Within HSE, Pb$_{2}$TiBiSe$_{6}$ (lead titanium bismuth selenide) [R$\bar{3}$, rhombohedral] (-3% biaxial strain in (0001), no Poisson relaxation) is found to have a density of states within about 0.2 eV of the Fermi level of 0.343 states/eV per atom.
LaSc$_{2}$Si$_{4}$ (lanthanum scandium silicide) [Immm, orthorhombic] (-1.5% equibiaxial strain in (001)) was studied in r²SCAN, where its volume equals 19 Å³/atom.
Within HSE, CsRb$_{2}$RhO$_{4}$ (cesium rubidium rhodium oxide) [I$\bar{4}$m2, tetragonal] (-3% strain applied along the [001] axis) is found to have a volume of 21 Å³/atom.
Within LAK, Ga$_{2}$B$_{2}$N$_{3}$As [P3m1, trigonal] (at 6 GPa) is found to have a density of states within about 0.2 eV of the Fermi level of 0.219 states/eV per atom.
In$_{6}$N$_{4}$PAs [P3m1, trigonal] was studied in N12, where its shear modulus (Hill average) equals 36.84 GPa, its Young's modulus (Hill average) equals 97.56 GPa, its elastic constant C11 equals 141.7 GPa, its elastic constant C12 equals 65.49 GPa, its elastic constant C13 equals 63.29 GPa and its elastic constant C33 equals 167.1 GPa.
Ge$_{2}$SiN$_{4}$ [I$\bar{4}$2d, tetragonal] (+2% strain applied along the [001] axis) was studied in evGW0@PBEsol, where its onset of strong absorption (10 per μm) equals 5.926 eV, its reflectance at 589 nm equals 12.96 %, its refractive index at 589 nm equals 2.125, its extinction coefficient at 589 nm equals 0.000, its refractive index at 193 nm equals 2.604 and its extinction coefficient at 193 nm equals 0.234.
MnS$_{2}$ (manganese sulfide) [R$\bar{3}$m, rhombohedral] (fixed TiS$_{2}$ cell) was studied in TM, where its largest spin moment on one atom equals 2.988 μB. Measurements on unstrained MnS2 (Pa-3) find an ordered moment of 5 μB (for Mn, 4.2 K).
Within MS-PBEl, ZrCr6Ge6 [P6/mmm] (-2.25% uniaxial strain along [0001]) is found to have a density of states within about 0.4 eV of the Fermi level of 0.714 states/eV per atom.
intermetallic Y$_{2}$ScNi$_{9}$ [R$\bar{3}$m, rhombohedral] (at 6 GPa) was studied in MACE-MPA-0 (machine-learned potential), where its volume equals 14 Å³/atom.
Within GGA-PBEsol, TiNiAl4 [F222] is found to have a density of states within about 0.2 eV of the Fermi level of 0.812 states/eV per atom.
intermetallic Sc$_{2}$TaCo [Imm2, orthorhombic] (+1% equibiaxial strain in (010)) was studied in HSEsol, where its density of states within about 0.2 eV of the Fermi level equals 0.454 states/eV per atom, its mean Fermi velocity equals 4.593 10⁵ m/s, its energy relative to the unstrained cell equals 3.041 meV/atom and its mean in-plane stress, positive in tension equals 2.715 GPa.
Sc2HfZr2Co2 [P1] (+2% uniaxial strain along [100], other dimensions held) was studied in GGA-PBEsol, where its energy relative to the unstrained cell equals 3.540 meV/atom and its uniaxial stress, positive in tension equals 2.876 GPa.
Within r²SCAN, intermetallic Nb$_{3}$Zr$_{2}$W$_{3}$ [Immm, orthorhombic] (applied [100]–[001] shear of +2.4%) is found to have a mean distance to the nearest neighbour of 2.725 Å, a shortest distance from W to its first shell of neighbours of 2.699 Å and a longest distance from W to its first shell of neighbours of 3.535 Å.
Nb4ZrC4 [I4/m] was studied in PET-MAD-S 1.6 (machine-learned potential), where its shear modulus (Hill average) equals 132.9 GPa, its Young's modulus (Hill average) equals 329.4 GPa, its elastic constant C11 equals 404.6 GPa, its elastic constant C12 equals 117.7 GPa, its elastic constant C13 equals 96.68 GPa and its elastic constant C33 equals 466.5 GPa.
Within DFT-LDA, In3GaAl2PN5 [Cm] is found to have a density of states within about 0.4 eV of the Fermi level of 0.060 states/eV per atom.
Within r2SCAN+D3(BJ), Sn$_{3}$Hf$_{2}$S$_{6}$Se$_{4}$ [P3m1, trigonal] (at 3 GPa) is found to have a volume of 22 Å³/atom.